Simulation summary

Q: What does PET-MAD-S 1.6 (machine-learned potential) give for Sn4Cd4SeSTe6 [P-1]?
A: The lowest optical phonon at the zone centre (negative if imaginary) is -45.79 cm⁻¹.

Q: What does SevenNet-0+D3(BJ) (machine-learned potential) give for La2Y3ScSe9 [P3m1]?
A: The lowest optical phonon at the zone centre (negative if imaginary) is 37.15 cm⁻¹.

Task: estimate the LDA result for rhombohedral ordered PbS0.5Se0.5 [R3m].
Answer: lowest optical phonon at the zone centre (negative if imaginary) 53.49 cm⁻¹

Task: estimate the MACE-MPA-0 (machine-learned potential) result for tetragonal Pb3GeSe4 [I4/mmm].
Answer: lowest optical phonon at the zone centre (negative if imaginary) -126.5 cm⁻¹

Task: estimate the PBEsol result for Ni7SnAl4 [P-3m1].
Answer: lowest optical phonon at the zone centre (negative if imaginary) 75.19 cm⁻¹

Q: What does PBEsol give for cubic NaUO3 [Pm-3m]?
A: The lowest optical phonon at the zone centre (negative if imaginary) is -66.50 cm⁻¹.

Task: estimate the MACE-MPA-0 (machine-learned potential) result for Ca2BiTaO6 [C2/m].
Answer: lowest optical phonon at the zone centre (negative if imaginary) -68.00 cm⁻¹

Task: estimate the PBEsol result for trigonal AcAgSeO6 [P312].
Answer: lowest optical phonon at the zone centre (negative if imaginary) -188.1 cm⁻¹, reflectance at 589 nm 23.73 %, refractive index at 589 nm 1.662, extinction coefficient at 589 nm 1.277, refractive index at 193 nm 2.176 and extinction coefficient at 193 nm 0.525

Q: What does PET-OMAD-S (machine-learned potential) give for orthorhombic Nb5In3 [Cmmm]?
A: The lowest optical phonon at the zone centre (negative if imaginary) is 105.2 cm⁻¹.

Q: What does MACE-MPA-0 (machine-learned potential) give for tetragonal Cu2InMnSe4 [I-42m]?
A: The lowest optical phonon at the zone centre (negative if imaginary) is 59.59 cm⁻¹.

Task: estimate the rev-vdW-DF2 result for rhombohedral Bi2S2Te [R3m].
Answer: lowest optical phonon at the zone centre (negative if imaginary) 38.81 cm⁻¹

Task: estimate the PET-MAD-S 1.6+D3(BJ) (machine-learned potential) result for triclinic C6H22Br4N2Sn [P-1] (pressurized to 3 GPa).
Answer: lowest optical phonon at the zone centre (negative if imaginary) 46.53 cm⁻¹